- fourth transition state in the aqueous cleavage of the Si-Si bond of Si(SiH3)F2-SiH3 (a cluster model of silicon) by F⁻, 6 further explicit waters, etchant at 1 mol/L, associative path; at this point: 2 H transfers: B3LYP-D4/C-PCM Si-Si distance (bond to the leaving group) 5.018 Å, magnitude of the imaginary frequency 1015 cm-1
- transition state 2 in the aqueous-phase scission of the Si-Si bond of Si(SiH3)2(OH)-SiH3, a cluster model of Si, by the OH⁻ anion, 2 further explicit waters, etchant at 1 mol/L, associative path; at this point: Si-Si breaks: B3LYP-D4/C-PCM Si-Si distance (bond to the leaving group) 2.812 Å, magnitude of the imaginary frequency 40 cm-1
- transition state 2 in the aqueous-phase scission of the Si-Si bond of Si(SiH3)(OH)2-SiH3, a cluster model of Si, by the OH⁻ anion, 4 further explicit waters, etchant at 1 mol/L, associative path; at this point: Si-Si breaks: B3LYP-D4/C-PCM Si-Si distance (bond to the leaving group) 2.973 Å, magnitude of the imaginary frequency 102 cm-1
- transition state in the aqueous cleavage of the Si-Si bond of Si(SiH3)F2-SiH3 (a cluster model of silicon) by water, no further explicit waters, etchant at 1 mol/L, direct path with no adduct; at this point: Si-O forms, Si-Si breaks and H transfer: B3LYP-D4/C-PCM Si-Si distance (bond to the leaving group) 3.141 Å, magnitude of the imaginary frequency 441 cm-1, Si-O distance (forming bond) 1.752 Å, angle between the forming bond and the bond to the leaving group 72 degrees
- second intermediate in the aqueous cleavage of the Si-Si bond of SiF3-SiF3 (a cluster model of silicon) by HF, 3 further explicit waters, etchant at 1 mol/L, associative path; at this point: with the bond broken and a new group on the center: B3LYP-D4/C-PCM Si-Si distance (bond to the leaving group) 3.955 Å
- the second transition state in the aqueous cleavage of the Si-Si bond of SiH(NH2)2-SiH3 (a cluster model of silicon-rich nitride) by water, 3 further explicit waters, in pure water, associative path; at this point: H transfer: B3LYP-D4/C-PCM Si-Si distance (bond to the leaving group) 2.372 Å, magnitude of the imaginary frequency 941 cm-1
- second transition state in the aqueous oxidation of the Si-Si bond of SiH2F-SiH3 (a cluster model of silicon) by H2SO5, 3 further explicit waters, etchant at 1 mol/L, its parts already together, multistep oxidation; at this point: Si-O forms, Si-Si breaks, O-O breaks and 2 H transfers: B3LYP-D4/C-PCM Si-Si distance (bond to the leaving group) 2.435 Å, magnitude of the imaginary frequency 485 cm-1
- the second intermediate in the aqueous cleavage of the Si-Si bond of SiF3-Si(SiH3)(GeH3)2 (a cluster model of SiGe) by F⁻, 3 further explicit waters, etchant at 1 mol/L, associative path; at this point: adduct: B3LYP-D4/C-PCM Si-Si distance (bond to the leaving group) 2.418 Å, Si-O distance (new bond) 1.984 Å, angle between the new bond and the bond to the leaving group 92 degrees
- the second transition state in the aqueous oxidation of the Si-Si bond of SiH(OH)-Si on an edge of a ten-atom cage cut from silicon and capped with H, as on a (100) face (a cluster model of silicon) by H2O2 with NH3, 3 further explicit waters, etchant at 1 mol/L, its parts already together, multistep oxidation; at this point: Si-O forms, Si-Si breaks, O-O breaks and H transfer: B3LYP-D4/C-PCM Si-Si distance (bond to the leaving group) 2.499 Å, magnitude of the imaginary frequency 285 cm-1
- the second transition state in the aqueous oxidation of the Si-Si bond of SiH(SiH3)F-SiH3 (a cluster model of silicon) by ClO⁻, 3 further explicit waters, etchant at 1 mol/L, multistep oxidation; at this point: Si-O forms, Si-Si breaks and O-Cl breaks: B3LYP-D4/C-PCM Si-Si distance (bond to the leaving group) 2.456 Å, magnitude of the imaginary frequency 401 cm-1
- the second transition state in the aqueous cleavage of the Si-Si bond of SiF3-SiH2SiH3 (a cluster model of silicon) by HF, 3 further explicit waters, etchant at 1 mol/L, associative path; at this point: Si-Si breaks and H transfer: B3LYP-D4/C-PCM Si-Si distance (bond to the leaving group) 3.389 Å, magnitude of the imaginary frequency 69 cm-1
- second intermediate in the aqueous cleavage of the Si-Si bond of SiH3-SiH3 (a cluster model of silicon) by OH⁻, no further explicit waters, etchant at 1 mol/L, associative path; at this point: with the bond broken and a new group on the center: B3LYP-D4/C-PCM Si-Si distance (bond to the leaving group) 4.175 Å, Si-O distance (new bond) 1.650 Å, angle between the new bond and the bond to the leaving group 47 degrees
- intermediate formed in water when H2O2 oxidises the Si-Si bond of SiH(SiH3)2-SiH3 (cluster model of Si), 4 further explicit waters, etchant at 1 mol/L, multistep oxidation; at this point: with the bond whole: B3LYP-D4/C-PCM Si-Si distance (bond to the leaving group) 2.353 Å